## +2% strained Pd₃Ag/Ru(0001) surface at 120 °C
Our DFT code (PBE) results
lowest energy of exchange with the subsurface layer: 1.60 eV
atop M–CO stretch frequency: 426 1/cm
atop CO C-O stretch: 2049 1/cm

## Co3Cu/Co(0001), 50 °C
VASP (RPBE) results
lowest energy of exchange with the subsurface layer: 0.72 eV
E_ads(CO): -1.46 eV
atop CO C-O stretch: 2009 1/cm
θ_CO: 0.50 ML

## Pt₃In-covered Ru(0001) at P = 10000 Pa and T = 170 °C
RPBE results
lowest energy of exchange with the subsurface layer: 1.29 eV
ΔE‡(O + H): 0.60 eV
activation energy for OH + H: 0.19 eV

## Cu on Ru(0001) at 100 Pa and 160 °C
Our DFT code (PBE) results
lowest energy of exchange with the subsurface layer: 1.30 eV
ΔE‡(O + H): 1.08 eV
decimal logarithm of the time required for cleaning, in s: -0.17